PBEsol+DMFT run on Ru2IrO6, (0001) film, about 8 Å thick ({111} on the underlying cubic axes), with S for the outermost O finished: largest lasting moment of a d shell in the paramagnet = 0.280 μB, largest instantaneous moment of a d shell = 1.546 μB, mass enhancement of the quasiparticles = 1.253
PBEsol+DMFT run on CsNiI3 (10-10) (space group P63/mmc), 6.8 Å film (remark: not the ground state) finished: largest lasting moment of a d shell in the paramagnet = 1.890 μB, largest instantaneous moment of a d shell = 1.922 μB